First-principles data

- Ba1 In2 Se3 Te1 (C2, monoclinic), (100) biaxial strain, ε = -3%: rev-vdW-DF2 V/N 32.4 A^3/atom
- As2 Ta1 (P4/nmm, tetragonal): DFT-PBEsol V/N 17.3 A^3/atom
- MoNi2Cu (P4/mmm): PET-OMat-S (machine-learned potential) V/N 12.2 A^3/atom
- Mg1 Pb1 Se6 Sn4 (P2/m, monoclinic): DFT-PBEsol V/N 25.9 A^3/atom
- CaLaIr (I4mm): DFT-r2SCAN V/N 29.0 A^3/atom
- Sc6TaNbO2 (Fm-3m): DFT-r2SCAN V/N 17.3 A^3/atom
- Nb2 Ta1 V2 (Cm, monoclinic): PET-MAD-S 1.6 (machine-learned potential) V/N 16.4 A^3/atom
- Rh2 Zn7 (P-31m, trigonal): optB88-vdW V/N 14.2 A^3/atom
- Cd1 Pb2 Sn1 Te4 (R3m, rhombohedral): SevenNet-l3i5 (machine-learned potential) V/N 33.1 A^3/atom
- La3 Lu1 O6 (P3m1, trigonal), at a pressure of 10 GPa: DFT-PBEsol V/N 14.1 A^3/atom
- 2H-SnS₂, (10-10) biaxial strain, ε = +1.6%: CHGNet 0.3.0+D3(BJ) (machine-learned potential) V/N 22.9 A^3/atom
- ordered Cd₀.₇₅Zn₀.₂₅Te (I-42m, tetragonal): DFT-HSE06 V/N 33.6 A^3/atom